1. Cs3YFe2O6 [P-3m1]: r²SCAN+U net spin moment 0.00 μB per atom
2. ZnBiO2Br [P4mm]: r²SCAN+rVV10 net spin moment 0.00 μB per atom
3. Ar4K2Te [P-6m2]: r²SCAN net spin moment 0.00 μB per atom
4. YSc3Al8 [P-4m2]: GGA-PBE net spin moment 0.00 μB per atom